{"compound": "OH adsorbed on a fluorinated hexagonal La2O3(0001) surface carrying 15.0 F atoms per nm²", "system": "coverage 0.83 per nm², intact", "method": "HSE06-D3//r2SCAN+rVV10", "remark": "not checked against measurements; one of several forms of this termination; the surface is metastable, as it has a lower form; a bond of the surface opens", "ΔE_ads (negative means binding) [eV]": -1.33}
{"compound": "CuAu-I ordered InGaAs2", "space_group": "P-4m2", "system": "Ga monovacancy paired with an interstitial H atom, In and Ga in alternate (001) planes (the real alloy is mostly random), charge -2, Cs symmetry, local vibrational mode: the 3rd highest of 3, a bend or wag of H across its bond to As", "method": "DFT (r2SCAN)", "remark": "less sure, as it changed much with one k-point", "kinetic energy distribution (KED) fraction for the H atom in the defect": 0.97, "fractional contribution to the kinetic energy of the mode from one arsenic atom located 1.51 Å from the defect hydrogen": 0.02, "tilt of the defect H atom's oscillation direction away from the c-axis [degrees]": 90}
{"compound": "otherwise clean Ge(001)-2×1", "system": "reaction SnH2* → SnH* + H* (decomposition of an adsorbed fragment; the group's H moves to a surface Ge atom that is bonded to its site) bridging neighbouring atoms of two dimers in one row (Ge and Ge), 2.56 nm² cell", "method": "RPBE//r2SCAN+rVV10", "remark": "r2SCAN+rVV10 missed its lab check on barriers; a state with two lone dangling bonds may have a lower, spin-polarized form; the surface rearranged as it relaxed", "activation energy barrier (Ea) [eV]": 0.63, "Ea,rev [eV]": 1.30}
{"compound": "HfO2(-111) (monoclinic, hydroxylated, 2.3 terminal OH nm⁻² + 2.3 bridging OH nm⁻²)", "system": "surface Hf atom (bonded to 6 O, and to O of the adsorbate; 1.9 Å below the adsorbate-free surface's top heavy atom; one of 2 alike) beside intact adsorbed 2,2,6,6-tetramethyl-3,5-heptanedione (enol), coverage 0.57 per nm²", "method": "HSE06 ΔSCF on r2SCAN+rVV10 geometries", "remark": "its lab check passed, but had no case like this; its calibration, in a metal, may not carry over; at best metastable, as a reacted form is lower; less sure for a transition metal in a compound", "Hf 4f7/2 BE (vs. E_vac of the adsorbate-free surface, one-point calibration to experiment) [eV]": 21.47}
{"compound": "cod* + O* → cyclo[CCH2CH2CHCHCH2CH2CH]* + OH* step on a Rh(100) slab", "system": "cod: 1,5-cyclooctadiene", "method": "r2SCAN+rVV10//rev-vdW-DF2", "remark": "the same calculation in rev-vdW-DF2 missed its lab check", "activation energy Ea (reference: reactants adsorbed separately) [eV]": 0.95}
{"compound": "defective CaTiO3 in the perovskite structure with 1 O vacancy and 1 Ti-site Zn per 8 f.u.", "system": "lowest arrangement found, stress-free, space group P1", "method": "r2SCAN+rVV10", "remark": "not checked against measurements", "maximum displacement of oxygen atoms from their ideal sites [angstrom]": 0.55}
{"compound": "α-quartz silica", "space_group": "P3_221", "system": "Si monovacancy paired with an interstitial H atom, net spin 1 μB at charge 0 and 0 μB at charge -1, in a metastable form at charge 0 and -1", "method": "HISS", "remark": "from an extrapolated curve; such barriers missed their lab check, and real ones can be far lower", "classical barrier for hole capture at charge state -1 (configuration-coordinate diagram) [eV]": 0.61}
{"compound": "a 3-atom Au cluster on monolayer 1T-PtSe2", "system": "unreacted with the surface", "method": "DFT-PBEsol", "remark": "the same calculation in r2SCAN+rVV10 missed its lab check", "flat-lying to heaped or upright conversion energy [eV]": -0.59}
{"compound": "reaction SiH2Cl2* → SiH2Cl* + Cl* on Si-terminated NiSi2(111) precovered with 8.7 Cl per nm²", "system": "1.15 nm² cell", "method": "harmonic transition-state theory on RPBE//rev-vdW-DF2", "remark": "the barrier may be too high, as the path starts above the reactants' lowest state; the surface itself rearranges; the layer rearranges into a higher form than its reference, and a lower one may exist", "log10 of the unblocked reaction probability per gas-surface encounter at 300 °C (no blocking by the layer)": -45.7}
{"compound": "monoclinic zirconia", "system": "Cr-for-Zr substitution, charge -1, spin 3/2, about C1 symmetry, nucleus: O with 3 Zr at 2.08 to 2.14 Å, 2.79 Å from the atom with the most spin", "method": "hybrid DFT (HSE06)", "¹⁷O A_iso [MHz]": -2.86, "electron–nuclear dipolar coupling constant T for ¹⁷O (A∥ = A_iso + 2T) [MHz]": -0.98, "¹⁷O CQ [MHz]": 1.99, "EFG asymmetry parameter η": 0.36, "N↑ − N↓ in the atom's Voronoi cell [electrons]": 0.013, "integrated s spin density inside the atomic PAW sphere [electrons]": 0.001}
{"compound": "HfZrO4", "space_group": "Pc", "system": "vacancy of O next to interstitial H, on the O site with 1 Hf + 2 Zr neighbours at a mean 2.11 Å, net spin 1 μB at charge -2 and 0 μB at charge -3", "method": "DFT (r2SCAN)", "remark": "one charge would lose its carrier to a band; the host itself traps this carrier about as well; this method missed its lab check", "E(-2/-3) - E_VBM [eV]": 4.62, "E_CBM - E(-2/-3) [eV]": -0.16}
{"compound": "the aqueous cleavage of the Si-O bond of SiF3-OTi(OH)3 (a cluster model of a silicate of Ti) by H3PO4", "system": "3 further explicit waters, etchant at 1 mol/L, associative path", "method": "r2SCAN-D4/SMD//B3LYP-D4", "remark": "this method missed its lab check; the vibrations don't confirm a saddle; the metal has fewer neighbors than in many solids, so may react far more easily than its film; the metal may hold too few waters; forms with a further bridge, which can be much lower, were left out", "Gibbs free energy barrier at 25 °C (largest rise from the reactants or any preceding minimum) [kJ/mol]": 46.0, "log10 of the per-bond transition state theory rate in s⁻¹ at 25 °C in 1 M etchant": 4.7}